{"compound": "cubic LuPb₃", "space_group": "Pm3̄m", "method": "r²SCAN", "density [g/cm³]": 11.73, "energy above competing phases [meV/atom]": 34, "states at Fermi level [per eV per atom]": 0.65}
{"compound": "tetragonal Cs₅Rb₂Ni₂F₁₁", "space_group": "I4mm", "method": "r2SCAN+U", "density [g/cm³]": 4.79, "energy above competing phases [meV/atom]": 11}